Simulation summary

At the PBEsol ΔSCF on r2SCAN+rVV10 geometries level, an O atom (bonded to C and Si) of intact adsorbed Si(OEt)4 on CoSi2(111) (bare, Si-Co-Si termination) (coverage 0.91 per nm²) (remark: not checked against measurements; the hole is probably overscreened in this small cell) shows a core-level O 1s binding-energy shift (relative to O bonded to C and Si in gaseous Si(OEt)4, after adding the adsorbate-free surface's work function) of 0.06 eV.
According to LAK ΔSCF on r2SCAN geometries, an O atom (neighbours Ga at 1.87 Å (which has 4 O), Zn at 1.92 Å (3 O), Zn at 2.08 Å (4 O), Zn at 2.19 Å (5 O)) in InGaZnO4 (amorphous) (defect-free, quenched sample 8) (remark: not checked against measurements; a learned potential made the glass) has a core-level O 1s binding-energy shift (relative to its element's mean in the defect-free film) of 0.34 eV.
According to r2SCAN ΔSCF, an O atom (neighbours In at 2.13 Å (which has 4 O), In at 2.25 Å (5 O), In at 2.27 Å (5 O), In at 2.39 Å (6 O), In at 2.63 Å (4 O); 3.08 Å from the defect) at an O vacancy holding one H (charge -1; as H on metal; the missing O was bonded to 2 In and 1 Zn; nearest metals In at 2.0 Å, Zn at 2.3 Å, In at 2.5 Å, Ga at 2.8 Å and Ga at 3.4 Å) in amorphous InGaZnO_x (In/Ga/Zn molar ratio 3/2/1) (remark: not checked against measurements; a learned potential made the glass; it may ionize in a larger cell; metals trap two of the electrons, and in HSE06 such forms are almost never as stable as charge +1; without the cell's charged background, about 0.2 eV higher per unit of positive charge) has a core-level O 1s binding-energy shift (relative to its element's mean in the defect-free film) of -0.63 eV.
According to RPBE ΔSCF on r2SCAN+rVV10 geometries, an O atom (bonded to C, and to 2 Mo of the surface) of intact adsorbed MeCHO on bare Mo(110) surface (coverage 0.89 per nm²) (remark: not checked against measurements) has a core-level O 1s binding-energy shift (relative to O bonded to C in gaseous MeCHO, after adding the adsorbate-free surface's work function) of -2.73 eV.
According to HSE06 ΔSCF on r2SCAN+rVV10 geometries, an O atom (bonded to C, and to Al of the surface) of intact adsorbed acetic acid on clean α-Al2O3(0001) (coverage 0.73 per nm²) (remark: not checked against measurements; at best metastable, as a reacted form is lower; less sure, as electrons probably drifted into a level that the hole pulls down) has a core-level O 1s binding-energy shift (relative to O bonded to C in gaseous AcOH) of 1.14 eV.
At the LAK ΔSCF on r2SCAN geometries level, an O atom (of a hydroxyl; neighbours In at 2.10 Å (which has 4 O), In at 2.29 Å (6 O), In at 2.38 Å (6 O); H at 1.002 Å; 1.0 Å from the defect) at interstitial H (charge +1; as a hydroxyl; nearest metals In at 2.5 Å, In at 2.7 Å, In at 2.8 Å, In at 2.8 Å and In at 2.9 Å) in amorphous In-Zn-O with In:Zn = 5:1 (remark: a learned potential made the glass; without the cell's charged background, about 0.2 eV higher per unit of positive charge) shows a core-level O 1s binding-energy shift (relative to its element's mean in the defect-free film) of 1.70 eV.
At the r2SCAN ΔSCF on HSE06 geometries level, an O atom (bonded to 2 Zn at 2.02 to 2.04 Å and 2 Hf at 2.11 to 2.20 Å; 0.6 Å into the amorphous InGaZn4O7 from the interface) in a stack of amorphous HfO2 on amorphous InGaZn4O7 (remark: atoms' shifts narrowly missed their lab check; one small model of the interface) shows a core-level O 1s binding-energy shift (relative to the mean line inside the amorphous InGaZn4O7) of -0.12 eV.
At the PBEsol ΔSCF on r2SCAN+rVV10 geometries level, an O atom (bonded to C, and to Al of the surface; accepting an H bond from O) of intact adsorbed hexafluoroacetylacetone (enol) on clean NiAl(110) slab (coverage 1.08 per nm²) (remark: not checked against measurements) shows a core-level O 1s binding-energy shift (relative to O bonded to C in gaseous Hhfac, after adding the adsorbate-free surface's work function) of -2.82 eV.
According to HSE06 ΔSCF, an O atom (bonded to 1 Al at 1.74 Å and 2 Ga at 1.94 to 1.96 Å; at the interface) in a stack of Ga-terminated GaAs(001) capped with Al2O3 (remark: atoms' shifts narrowly missed their lab check; one small model of the interface) has a core-level O 1s binding-energy shift (relative to the mean line inside the amorphous Al2O3) of -0.55 eV.
At the LAK ΔSCF on r2SCAN geometries level, an O atom (bonded to 2 Al at 1.73 to 1.75 Å with an angle of 145°; 4.1 Å into the amorphous Al2O3 from the electrode's outer plane) in a stack of sandwich of non-crystalline Al2O3 between TiN(001) slabs (oxygen content raised by 5.2 atoms per nm²) (remark: atoms' shifts narrowly missed their lab check; one small model of the interface; the stack has a lower, rebuilt form; the shift's zero is unsure by a few tenths of an eV) shows a core-level O 1s binding-energy shift (relative to the mean line 3 to 5.5 Å from the metal in the amorphous Al2O3) of -1.11 eV.
According to r2SCAN ΔSCF on HSE06 geometries, an O atom (bonded to 2 Si at 1.59 to 1.77 Å with an angle of 157°; 3.6 Å from the defect's centre; 1.9 Å into the amorphous SiO2 from the interface) at an O dangling bond (backed by one Si) (charge -1; 2.6 Å into the amorphous SiO2 from the interface) in a stack of SiO2-covered Si(001) (model #2) (remark: atoms' shifts narrowly missed their lab check; one small model of the interface) has a core-level O 1s binding-energy shift (relative to the same atom without the defect) of -2.14 eV.
At the HSE06 ΔSCF on r2SCAN+rVV10 geometries level, an O atom (bonded to C and Al; accepting 2 H bonds from O) of intact adsorbed AlMe2(OiPr) on α-cristobalite SiO2(101) with 4.9 Q³ silanols/nm² (coverage 0.61 per nm²) (remark: not checked against measurements) shows a core-level O 1s binding-energy shift (relative to O bonded to C and Al in gaseous AlMe2(OiPr)) of 0.07 eV.
At the r2SCAN ΔSCF level, an O atom (of a hydroxyl; neighbours Ga at 1.92 Å (which has 3 O), In at 2.32 Å (6 O), In at 2.34 Å (6 O); H at 0.970 Å; 0.97 Å from the defect) at an O vacancy holding two H (charge +2; as one H on metal and a hydroxyl; the missing O was bonded to 2 In and 2 Ga; nearest metals Ga at 2.0 Å, In at 2.2 Å, Ga at 2.2 Å, In at 2.7 Å and Ga at 3.4 Å) in amorphous In-Ga-O with In:Ga = 3:1 (remark: a learned potential made the glass; without the cell's charged background, about 0.2 eV higher per unit of positive charge) shows a core-level O 1s binding-energy shift (relative to its element's mean in the defect-free film) of 2.41 eV.
At the PBEsol ΔSCF on r2SCAN geometries level, Zn_i in zincite (ZnO) (charge +2, atom: O with 5 Zn at 2.03 to 2.14 Å, 2.0 Å from the defect) (remark: such values missed their lab check) shows a core-level O 1s binding-energy shift (relative to the perfect crystal) of 1.03 eV.
At the HSE06 ΔSCF on r2SCAN+rVV10 geometries level, an O atom (bonded to C, and to Si of the surface; O-C 1.20 Å, O-surface Si 1.95 Å) of intact adsorbed Mo(CO)6 on bare Si(100) in the p(2×2) buckled-dimer reconstruction (coverage 0.85 per nm²) (remark: not checked against measurements; at best metastable, as a reacted form is lower; less sure, as electrons probably drifted into a level that the hole pulls down) shows a core-level O 1s binding-energy shift (relative to O bonded to C in gaseous hexacarbonylmolybdenum) of -1.14 eV.
At the LAK ΔSCF on r2SCAN geometries level, an O atom (neighbours Zn at 1.94 Å (which has 5 O), In at 2.04 Å (6 O), In at 2.18 Å (4 O); 3.98 Å from the defect) at an O vacancy (charge 0; the missing O was bonded to 2 In, 1 Ga and 1 Zn; nearest metals Ga at 1.6 Å, In at 1.8 Å, Zn at 2.3 Å, In at 2.7 Å and In at 3.5 Å) in amorphous InGaZnO_x (In/Ga/Zn molar ratio 5/1/6) (remark: not checked against measurements; a learned potential made the glass) shows a core-level O 1s binding-energy shift (relative to its element's mean in the defect-free film) of -0.36 eV.